Computed values

| Crystal | Space group | System | Functional | Ionization energy [eV] |
|---|---|---|---|---|
| Y5ScN6 (yttrium scandium nitride) | No. 12 | (0 1 0) slab, 15.3 Å thick | HISS | 3.14 |